First-principles data

a collision-limit estimate on PBE0-D3(BJ) gives the gas-phase reaction GaF3(SMe2) → GaF3 + Me2S (remark: not checked against measurements) a log10 of an upper bound on the high-pressure rate constant in s⁻¹ (200 °C) of 3.3, a log10 of an upper bound on the high-pressure rate constant in s⁻¹ (300 °C) of 5.8 and a log10 of an upper bound on the high-pressure rate constant in s⁻¹ (400 °C) of 7.5.
DFT-r2SCAN predicts that a Zn atom (with a share of the trapped electrons; neighbours O at 1.90, 1.94 and 2.19 Å; nearest metal In at 2.72 Å; 1.76 Å from the defect) at an O vacancy holding one H (charge -1; as H on metal; the missing O was bonded to 3 In and 1 Zn; nearest metals Zn at 1.8 Å, In at 1.8 Å, In at 2.2 Å, Zn at 2.9 Å and In at 3.2 Å) in amorphous In-Zn oxide (In:Zn = 2:1) (remark: such values missed their lab check; a learned potential made the glass; it may ionize in a larger cell; metals trap two of the electrons, and in HSE06 such forms are almost never as stable as charge +1) has a quadrupole coupling C_Q of ⁶⁷Zn of 26.2 MHz and a field-gradient asymmetry η of 0.66.
LDA on r2SCAN+rVV10 geometries predicts that a free-standing (101) film of 6 cation layers cut from tetragonal (P42/nmc) HfO2 (indexed on a 3.6 × 3.6 × 5.2 Å cell, bare, doped with 2 Gd for Hf and 1 O vacancy per 45 Å² cell, dopants in the second cation layer) (remark: not checked against measurements; the doped film is only metastable) has a solution energy (taking up bixbyite Gd2O3 and giving off monoclinic HfO2) of -0.750 eV per Gd and a change on doping in the vacuum-level step (face near the dopants minus far face) of -1.11 eV.
DFT-r2SCAN gives an O atom (bonded to 2 Ga and 2 Zn; 2.82 Å from the defect) at interstitial H (charge +1; as a hydroxyl; nearest metals Ga at 2.5 Å, Zn at 2.5 Å, Zn at 2.7 Å, Ga at 2.7 Å and Ga at 2.8 Å) in amorphous InGaZnO4 (remark: not checked against measurements; a learned potential made the glass; includes a lasting rearrangement of the glass; without the cell's charged background, about 0.2 eV higher per unit of positive charge; with the core hole its sign may differ) an initial-state O 1s binding-energy shift (relative to its element's mean in the defect-free film) of 1.05 eV and an initial-state O 1s binding-energy shift (relative to the same atom without the defect) of 0.46 eV.
transition-state theory on r2SCAN+rVV10 predicts that the reaction Ru(tmm)(CO)3 → Ru(tmm)(CO)2* + CO (Ru(tmm)(CO)3 = tricarbonyl(trimethylenemethane)ruthenium) at a full inhibitor layer of (dimethylamino)trimethylsilane (bound by SiMe3(NMe2) + H* → SiC3H9* + C2H7N; 2.5 per nm²), less one molecule per cell, on amorphous HfO<sub>2</sub> with 6.7 OH/nm² (in-plane cell area 1.19 nm², pressure of the gas 10 Pa) (remark: not checked against measurements; an unconfirmed saddle; one patch of a glass that a learned potential made; the top may be a constrained point on the way into the layer; with estimated vibrations) has a log10 of the net rate per site in s⁻¹, ignoring competing reactions (150 °C) of -14.1, a log10 of the net rate per site in s⁻¹, ignoring competing reactions (250 °C) of -11.5 and a log10 of the net rate per site in s⁻¹, ignoring competing reactions (350 °C) of -9.7.
ωB97M-V//r2SCAN+rVV10 predicts that the reaction C2H2(g) → C2H2* (addition to dangling bonds; one C atom bonds to each site) at two neighbouring rebonded atoms at a step's foot (bare Si and bare Si) on stepped silicon (001)-(2×1) surface, rebonded SB edge structure, all other surface sites capped by H (4.73 nm² simulation cell) (remark: not checked against measurements) has a reaction energy (from the separated reactants to the product) of -3.53 eV.
rev-vdW-DF2//r2SCAN+rVV10 predicts that the reaction O-H* + HfCl4 → O-HfCl3* + HCl on 4H-SiC(0001), with one OH on each top Si atom (0.98 nm² cell) (remark: r2SCAN+rVV10 missed its lab check on barriers; an unconfirmed saddle; on the hexagonally stacked one of this polytype's two terraces) has an activation barrier (from the adsorbed state) of 0.25 eV and a transition-state energy (relative to the separated reactants) of -0.58 eV.
RPBE//r2SCAN+rVV10 gives the reaction O-H* + SiMe3(NHSiMe3) → O-SiMe2(NHSiMe3)* + CH4 (first ligand exchange) on amorphous SiO<sub>2</sub> with a surface OH density of 4.1 nm⁻² (computational cell spanning 1.45 nm^2) (remark: r2SCAN+rVV10 missed its lab check on barriers; one patch of a glass that a learned potential made) an activation barrier (from the adsorbed state) of 1.48 eV, a transition-state energy (relative to the separated reactants) of 1.76 eV, a reverse barrier (from the adsorbed products) of 2.56 eV and an overall barrier (largest rise from any state to a later one, desorption included) of 1.76 eV.
ωB97M-V//ωB97X-D3(BJ) predicts that the homogeneous gas reaction CoCl<sub>2</sub> + SiH<sub>3</sub> → CoCl + SiH<sub>3</sub>Cl (abstraction route) (remark: this method missed its lab check on activation energies; the saddle lies below the separated products; part of the path wasn't followed, so the barrier may be higher) has a transition-state enthalpy at 298 K (relative to the separated reactants, triplet path) of -132.1 kJ/mol.
transition-state theory on CCSD(T)//PBE0-D3(BJ) predicts that the gas-phase reaction MoHF5 → MoF4 + HF (remark: not checked against measurements; the products need a change of spin) has a log10 of the high-pressure rate constant in s⁻¹ (200 °C) of 6.4, a log10 of the high-pressure rate constant in s⁻¹ (300 °C) of 7.7 and a log10 of the high-pressure rate constant in s⁻¹ (400 °C) of 8.6.
HSE06 ΔSCF predicts that an O atom (bonded to 3 Hf at 2.06 to 2.12 Å; 1.5 Å from the defect's centre; 5.9 Å into the amorphous HfO2 from the interface) at interstitial H (charge +1; 4.7 Å into the amorphous HfO2 from the interface) in a stack of amorphous HfO<sub>2</sub> film on amorphous Al<sub>2</sub>O<sub>3</sub> (remark: atoms' shifts narrowly missed their lab check; one small model of the interface) has a core-level O 1s binding-energy shift (relative to the mean line inside the amorphous HfO2 without the defect) of 0.31 eV.
DFT-HSE06 gives a Ga monovacancy next to a Ge substitutional on Ga in wurtzite gallium mononitride (charge -1, spin 1/2, about Cs symmetry, nucleus: N with 4 Ga at 1.94 to 1.97 Å, 2.97 Å from the atom with the most spin) a net p spin on the atom (in its PAW sphere) of 0.027 electrons.
r2SCAN with HSE06 band edges gives a Pd interstitial in rutile tin(IV) oxide (remark: a lower state may be missing; an unsure finite-size correction) a zero phonon line (electron capture at charge +3) of 1.44 eV, a relaxation energy (electron capture at charge +3) of 1.13 eV, a mean phonon energy (electron capture at charge +3) of 47 meV, a lower bound on the Huang Rhys factor (electron capture at charge +3) of 23.8 and a classical barrier to nonradiative capture (electron capture at charge +3) of 0.02 eV.
harmonic transition-state theory on optB88-vdW//rev-vdW-DF2 gives H atom transfer from adsorbed CH<sub>3</sub>CHCH<sub>2</sub> to the Si-terminated CoSi<sub>2</sub>(111) surface, leaving CH<sub>2</sub>CHCH<sub>2</sub>* (remark: the same calculation in rev-vdW-DF2 missed its lab check on barriers) a log10 of the forward rate constant in s⁻¹ (200 °C) of 8.4, a log10 of the forward rate constant in s⁻¹ (300 °C) of 9.3, a log10 of the forward rate constant in s⁻¹ (400 °C) of 10.0, a log10 of the backward rate constant in s⁻¹ (300 °C, per site at unit coverages) of 8.4 and a log10 of the reaction probability per collision from the gas (300 °C) of -4.1.
ωB97M-V//r2SCAN+rVV10 gives the ligand transfer F* + AlCl2(CH3) → Cl* + AlFCl(CH3), which hands Cl to a top Zr atom (originally bonded to 6 F) on β-ZrF<sub>4</sub>(100) slab (in-plane supercell area: 1.54 nm2) (remark: r2SCAN+rVV10 missed its lab check on barriers; a higher saddle may lie on the way) an activation barrier (from the adsorbed state) of 0.01 eV, a transition-state energy (relative to the separated reactants) of -1.77 eV, a reverse barrier (from the adsorbed products) of 0.18 eV and an overall barrier (largest rise from any state to a later one, desorption included) of 1.98 eV.
DFT-HSE06 predicts that a near-interface carbon interstitial in SiO<sub>2</sub>/4H-SiC(1-100) (0.9 Å into the 4H-SiC from interface 1, bonded to 3 C at charge +2, bonded to 3 C + 1 Si at charge -4) (remark: one site in one model; a metastable level; includes a wider rearrangement of the stack; the defect moves or rebonds away from this site; this method missed its lab check) has a vertical level above valence band of 4H-SiC (charge 0 to -1) of 3.44 eV, a relaxation energy after the vertical transition (charge 0 to -1) of 0.51 eV, a vertical level above valence band of 4H-SiC (charge -1 to 0) of 2.40 eV, a relaxation energy after the vertical transition (charge -1 to 0) of 0.54 eV and a mass-weighted displacement ΔQ between the charge states (0/-1) of 1.5 amu^½ Å.